First-principles data

Q: What does DFT (PBEsol) give for Al3AsSb2 (space group No. 25)?
A: The min. optical phonon freq. at Γ (imag. as negative) is 49.53 cm-1.

Q: What does MS1 give for CdNaCs2F6 (space group No. 225) (biaxial ε∥ = +1.2%, (001) plane)?
A: The average volume per atom is 19 Å³/atom.

Task: estimate the DFT (r2SCAN) result for C40 molybdenum disilicide (biaxial ε∥ = +1.2%, (10-10) plane).
Answer: E_strain 6.109 meV per atom and average of the two in-plane principal stresses (tension taken as positive) 6.007 GPa

Task: estimate the r2SCAN+D3(BJ) result for IGZO (InGaZnO4) (space group No. 160).
Answer: min. optical phonon freq. at Γ (imag. as negative) 89.94 cm-1, ε∞ (isotropic average) 4.059 and polarization-averaged long-wavelength refractive index 2.015
Experiment gives InGaZnO4 (phase not stated) an electronic permittivity of 3.6.